Computed values

| formula | space group | case | functional | density of states within about 0.2 eV of the Fermi level [states/eV per atom] |
|---|---|---|---|---|
| Pt2PdSi4(10-11) surface | R-3m | d_slab = 9.9 Å | r2SCAN | 0.419 |
| Hf3ZrPd2(1 1 0) surface | P4mm | d_slab = 6.9 Å | optB88-vdW | 1.294 |
| Ta2W3Mo4(11-20) surface | P-3m1 | d_slab = 8.9 Å | r2SCAN | 0.666 |
| Sr2Ni3 | P-3m1 | - | AM05 | 0.895 |